Compound & Case & Theory & Remark & Result \\
\hline
InGaZnO$_{4}$ in a low-density amorphous state at 5.24 g/cm³ & O atom (neighbours In at 2.09 Å (which has 6 O), In at 2.11 Å (3 O), In at 2.12 Å (5 O); 3.29 Å from the defect) at an O vacancy holding one H (charge 0; as H on metal; the missing O was bonded to 1 In and 2 Zn; nearest metals Zn at 1.6 Å, Zn at 2.0 Å, In at 2.1 Å, Zn at 3.8 Å and In at 4.0 Å) & r²SCAN & a learned potential made the glass; it may ionize in a larger cell; this form is never the stable one in HSE06 & net s spin on the atom (in its PAW sphere) 0.010 electrons; net p spin on the atom (in its PAW sphere) 0.049 electrons \\
amorphous In-Zn oxide (In:Zn = 1:2) & In atom (neighbours O at 2.06, 2.10, 2.12, 2.18 and 2.23 Å; nearest metal Zn at 3.11 Å; 2.41 Å from the defect) at an O vacancy holding one H (charge 0; as H on metal; the missing O was bonded to 1 In and 3 Zn; nearest metals Zn at 2.0 Å, Zn at 2.3 Å, Zn at 2.3 Å, In at 2.4 Å and Zn at 2.7 Å) & r²SCAN & a learned potential made the glass; it may ionize in a larger cell; this form is never the stable one in HSE06 & net s spin on the atom (in its PAW sphere) 0.001 electrons; net p spin on the atom (in its PAW sphere) 0.000 electrons; net d spin on the atom (in its PAW sphere) 0.002 electrons \\